Calculations on the neutral point defect Ti(W) in CuTiW [P3m1] (27 atoms/cell) with r2SCAN yield a mean density of states in a window of roughly ±0.4 eV centred on EF of 1.038 states/eV per atom.
With r2SCAN, we obtain for FeO6RuSr2 [Fm-3m] (remark: not the ground state; doubtful: the cell isn't fully relaxed) a mean density of states in a window of roughly ±0.4 eV centred on EF of 0.614 states/eV per atom, a near-EF spin polarization of 16.52 % and a largest local magnetic moment (spin contribution) of 4.005 μ_B.